DFT results

1. rhombohedral TiInS2 (R-3m, no. 166): DFT-r2SCAN phonon-limited resistivity at 300 K along the best direction in r2SCAN 44.59 μΩ cm, ratio of the highest to the lowest resistivity by direction in r2SCAN 3.28, phonon-limited resistivity at 77 K by Ziman's formula in r2SCAN 12.36 μΩ cm, rise of the phonon-limited resistivity with temperature at 300 K in r2SCAN 0.35 % per K, Drude lifetime of the electrons at 300 K in r2SCAN 4.2 fs, plasma energy in r2SCAN 4.48 eV
2. orthorhombic NbTi2B4 (Immm, no. 71): DFT-r2SCAN phonon-limited resistivity at 300 K along the best direction in r2SCAN 10.14 μΩ cm